DFT results

| crystal | space group | case | functional | remark | result |
|---|---|---|---|---|---|
| BiNaO6Ru2 | P4mm | - | DFT (PBE) | - | density of states within about 0.2 eV of the Fermi level 0.568 states/eV per atom; spin polarisation near the Fermi level -7.76 % |
| Ga6IrPt | P-6m2 | under 4 GPa | DFT (PBEsol) | - | density of states within about 0.2 eV of the Fermi level 0.345 states/eV per atom |
| Ge2NbSn | P-4m2 | - | r2SCAN+SOC | - | density of states within about 0.2 eV of the Fermi level 0.752 states/eV per atom; mean Fermi velocity 3.527 10⁵ m/s |
| FeNi6Os | C2/m | biaxial ε_∥ = -3%, (001) plane | DFT (PBE) | - | density of states within about 0.2 eV of the Fermi level 1.117 states/eV per atom; spin polarisation near the Fermi level -15.62 %; largest spin moment on one atom 2.842 μB; energy relative to the unstrained cell 24.01 meV/atom; mean in-plane stress, positive in tension -11.77 GPa |
| CoFe5NiPt | P4/mmm | uniaxial strain ε = +1.6% along [010] | DFT (PBE) | - | density of states within about 0.2 eV of the Fermi level 0.966 states/eV per atom; spin polarisation near the Fermi level -48.70 %; largest spin moment on one atom 2.632 μB |
| BaCuGaP2 | I-4m2 | uniaxial strain ε = -1% along [100] | DFT (PBEsol) | doubtful | density of states within about 0.2 eV of the Fermi level 0.109 states/eV per atom; uniaxial stress, positive in tension -1.226 GPa |
| Cu2Ge2HfTi | I4mm | - | DFT (PBEsol) | - | density of states within about 0.2 eV of the Fermi level 0.325 states/eV per atom |
| C3VWZr | P3m1 | - | DFT (PBE) | - | density of states within about 0.2 eV of the Fermi level 0.469 states/eV per atom |
| AgCuIr | P3m1 | in the unit cell of CoAgCu | PW91 | - | density of states within about 0.2 eV of the Fermi level 0.670 states/eV per atom |
| Ta6W | Fmmm | - | r2SCAN+rVV10 | - | density of states within about 0.2 eV of the Fermi level 1.119 states/eV per atom |
| L12 LuAl3 | Pm-3m | -1% biaxial strain in the (001) plane | WC | - | density of states within about 0.2 eV of the Fermi level 0.326 states/eV per atom |
| rock-salt SiC | Fm-3m | - | DFT (PBEsol) | - | density of states within about 0.2 eV of the Fermi level 0.141 states/eV per atom; energy relative to the P63mc structure 657.5 meV/atom |
| Ni4O5Zn | Immm | ε_biax = -2.25% in the (001) plane, all other strains zero | DFT (PBEsol) | doubtful | density of states within about 0.2 eV of the Fermi level 0.391 states/eV per atom; spin polarisation near the Fermi level -2.76 %; largest spin moment on one atom 1.334 μB; energy relative to the unstrained cell -15.59 meV/atom; mean in-plane stress, positive in tension -12.48 GPa |
| IrPt3GeSi3 | Pm | - | LDA (VWN) | - | density of states within about 0.2 eV of the Fermi level 0.247 states/eV per atom |
| rock-salt scandium mononitride | Fm-3m | - | PBE+SOC | - | density of states within about 0.2 eV of the Fermi level 0.020 states/eV per atom |
| VMoCl6 | P-31m | on the lattice of VMoBr6 | RPBE | - | density of states within about 0.2 eV of the Fermi level 0.631 states/eV per atom; spin polarisation near the Fermi level 58.81 %; largest spin moment on one atom 2.006 μB |
| TiCu | Amm2 | - | DFT (r2SCAN) | - | density of states within about 0.2 eV of the Fermi level 0.945 states/eV per atom |
| Sr2RuSnO6 | I4/m | at 10 GPa | DFT (PBEsol) | - | density of states within about 0.2 eV of the Fermi level 0.491 states/eV per atom; spin polarisation near the Fermi level -99.29 %; largest spin moment on one atom 1.026 μB |
| CNTa2 | C2/m | - | DFT-LDA | - | density of states within about 0.2 eV of the Fermi level 0.295 states/eV per atom |
| Sc3GaSi | Pm-3m | - | DFT (PBEsol) | doubtful | density of states within about 0.2 eV of the Fermi level 0.665 states/eV per atom |
| Bi2Cl2ScTa | P2/m | - | r2SCAN+rVV10 | - | density of states within about 0.2 eV of the Fermi level 0.433 states/eV per atom |
| N2NbZr | P4/mmm | biaxial ε_∥ = -1.2%, (110) plane | DFT (PBE) | - | density of states within about 0.2 eV of the Fermi level 0.449 states/eV per atom; mean Fermi velocity 8.142 10⁵ m/s; energy relative to the unstrained cell 6.561 meV/atom; mean in-plane stress, positive in tension -7.979 GPa |
| MoN2Ti | P4/mmm | - | WC | - | density of states within about 0.2 eV of the Fermi level 0.606 states/eV per atom; mean Fermi velocity 5.367 10⁵ m/s |
| ReS4Ti | P-6m2 | under 6 GPa | rev-vdW-DF2 | - | density of states within about 0.2 eV of the Fermi level 0.877 states/eV per atom |